GGA-PBE run on BiCuO3 [R-3c] (remark: without LO-TO splitting) finished: highest phonon wavenumber at q = 0 (without LO–TO splitting) = 483 1/cm
PBE+D3(BJ) run on Sn3ZrSe8 [P-3m1], +1.5% uniaxial deformation along [1-100] finished: mean strain normal to the load axis = -0.497 %
GGA-PBEsol run on lithium niobite [P6_3/mmc], (0001) biaxial strain, ε = -0.5% finished: calculated band gap = 1.7 eV
GGA-PBE run on Al2GaInO6 [Cm], (100) biaxial strain, ε = +1.5% finished: longest O–X distance (X = first-shell neighbor) = 2.247 angstrom, out-of-plane strain normal to (100) = -1.810 %